Computed values

compound & system & functional & remark & result \\
\hline
6-atom Ta cluster on β-Si$_{3}$N$_{4}$(10$\bar{1}$0) with 4.5 NH$_{2}$ and 4.5 NH per nm² & most stable structure that is 3D or stands on the surface & r²SCAN+rVV10 & - & shortest Ta-Ta bond length in the cluster 2.46 Å; d$_{min}$ to surface N 2.30 Å; Q$_{Bader}$ of the cluster 0.32 e; cluster net spin magnetic moment from Hirshfeld analysis 0.3 μB; binding energy of the cluster to the surface, relative to the free cluster in the same frozen geometry (positive if bound) 4.57 eV \\
adsorbed 2-atom Ta cluster on hydroxylated monoclinic-phase HfO$_{2}$($\bar{1}$11) carrying 2.3 terminal and 2.3 bridging OH per nm² & lowest-energy structure found, surface reactions included & r²SCAN+rVV10 & it reacts with the surface, and a lower structure may well be missing & shortest Ta-Ta bond length in the cluster 2.52 Å; d$_{min}$ to surface H 1.90 Å; Q$_{Bader}$ of the cluster 2.16 e; cluster net spin magnetic moment from Hirshfeld analysis 0.0 μB; binding energy of the cluster to the surface, relative to the free cluster in the same frozen geometry (positive if bound) 7.56 eV \\